| Compound | Symmetry | Theory | Height above the crystal of the lowest other structure found, in a learned potential at its own relaxed structures [meV per atom] |
|---|---|---|---|
| K2FeBeH6 (potassium iron beryllium hydride) | P-3m1 | the learned potential PET-OMATPES | -2 |